## HgIn2Te4 (Ama2, orthorhombic)
r²SCAN results
enthalpy of formation: -0.40 eV/atom

## BCoW (Pnma, orthorhombic)
GGA-PBE results
enthalpy of formation: -0.44 eV/atom

## MgCdSn2Sb4 (I-4)
GGA-PBEsol results
enthalpy of formation: -0.04 eV/atom

## HfN2V (P4/mmm, tetragonal)
r²SCAN results
remark: doubtful
enthalpy of formation: -1.65 eV/atom

## m-hafnia
DFT-LDA results
remark: doubtful: it includes the strain energy of another functional's geometry
enthalpy of formation: -3.89 eV/atom
observed: formation enthalpy -1144.7 kJ/mol, or -3.9547 eV/atom (monoclinic, 298 K)

## C5Si4V (R3m, rhombohedral)
PET-OMat-S (machine-learned potential) results
enthalpy of formation: -0.13 eV/atom

## Sr2ZrTiO6 (Amm2)
GGA-PBEsol results
enthalpy of formation: -3.28 eV/atom

## Co11Pd3 (P3m1, trigonal)
GGA-PBE results
remark: doubtful: it includes the strain energy of another functional's geometry
enthalpy of formation: 0.08 eV/atom

## Br2Fe2O5Sr3 (I4/mmm, tetragonal)
PBE+D2 results
remark: doubtful: it includes the strain energy of another functional's geometry
enthalpy of formation: -2.24 eV/atom

## PbSi3 (Fmm2)
GGA-PBE results
enthalpy of formation: 0.35 eV/atom

## ZrAl3-type InPd3 (I4/mmm, tetragonal), initially I4/mmm, polymorph 1
GGA-PBEsol results
enthalpy of formation: -0.47 eV/atom

## SnSSe (Pc)
r²SCAN results
enthalpy of formation: -0.40 eV/atom

## ordered Mg0.2Hg0.8O (R3m, rhombohedral)
MACE-MPA-0 (machine-learned potential) results
enthalpy of formation: -0.77 eV/atom

## Al12Mo2NbTa (Pmmm, orthorhombic)
MACE-MPA-0 (machine-learned potential) results
enthalpy of formation: -0.36 eV/atom

## ordered Zr0.5Ti0.5O2 (I-4m2, tetragonal)
GGA-PBEsol results
enthalpy of formation: -3.31 eV/atom
observed: ZrTiO4 (Pbcn): formation enthalpy -2024.1 kJ/mol, or -3.4964 eV/atom (298 K)

## Al2GaLuO6 (R3, rhombohedral)
PBE+D3(BJ) results
enthalpy of formation: -2.82 eV/atom